First-principles data

MoTe2O7 (P-1)
functional: r2SCAN+rVV10
shear modulus: 31 GPa
Young modulus: 75 GPa

OSeZr (#198)
functional: r2SCAN
shear modulus: 55 GPa
Young modulus: 145 GPa

Ag3Sb (P63/mmc)
functional: PBEsol
shear modulus: 21 GPa
Young modulus: 60 GPa

Cr8Ni3Zn (#12)
functional: r2SCAN
shear modulus: 80 GPa
Young modulus: 199 GPa

Co4Pt (#87)
functional: r2SCAN
shear modulus: 85 GPa
Young modulus: 223 GPa

Ag3AlMgO6Si (#188)
functional: r2SCAN
shear modulus: 62 GPa
Young modulus: 164 GPa

CoTeO3 (R-3)
functional: r2SCAN+U+rVV10
shear modulus: 26 GPa
Young modulus: 65 GPa

GaTi36O18 (P3m1)
functional: r2SCAN
shear modulus: 118 GPa
Young modulus: 294 GPa

MoSeZr (#129)
functional: r2SCAN
shear modulus: 43 GPa
Young modulus: 105 GPa

Al2MnO5 (#15)
functional: r2SCAN
shear modulus: 139 GPa
Young modulus: 347 GPa

C5Ta4Zr2 (#12)
functional: r2SCAN
shear modulus: 169 GPa
Young modulus: 415 GPa

BeTi2Zn (#225)
functional: r2SCAN
shear modulus: 64 GPa
Young modulus: 164 GPa